DFT results

crystal	symmetry	case	functional	remark	result
orthorhombic Sc2SbS	No. 62	(001) face, 19.6 Å thick layer	PBEsol	-	calculated band gap 0.00 eV
tetragonal UAsS	No. 129	(100) face, 9.5 Å thick layer	PBEsol	-	mean distance to the nearest neighbour 2.668 Å; distance between the film's outermost nuclei 7.665 Å; shortest distance between two atoms 2.627 Å
trigonal Au2AgInSb	No. 156	-	MS-PBEl	doubtful: it includes the strain energy of another functional's geometry	formation energy -0.08 eV per atom
tetragonal MgHf2Zr	No. 99	(110) face, 6.6 Å thick layer	PBEsol	-	work function 3.73 eV
monoclinic Pb4Sn4Se2Te3S3	No. 12	-	LDA	doubtful: it includes the strain energy of another functional's geometry	formation energy -0.38 eV per atom
CaAuBiSe3	P21/m	(010) surface, 8.1 Å film	PBEsol	-	electron affinity 3.88 eV
monoclinic Ba3Sr3Ta2N6	No. 6	-	PBEsol	-	volume 21.6 Å³ per atom
tetragonal ordered ZnS0.4Te0.6	No. 119	Ga on the Zn site (GaZn) (next to 4 S), substitution level 1/15	HSE06	-	calculated widest gap near the Fermi level 1.452 eV; calculated gap between filled and empty levels 0.000 eV
orthorhombic La2AgCu	No. 31	(100) face, 9.4 Å thick layer	HSE06	-	work function 3.11 eV
Hf2CoNi6	C2/m	(001) surface, 17.8 Å film	HSE06	-	net magnetic moment 0.38 μB per atom
KAlSe2	C2/c	-	LDA	-	calculated band gap 2.42 eV
monoclinic TiSi2C3	No. 8	neutral C vacancy (VC) (site 2 of 6), supercell size: 48 atoms	evGW0@r2SCAN	-	calculated widest gap near the Fermi level 0.673 eV; calculated gap between filled and empty levels 0.673 eV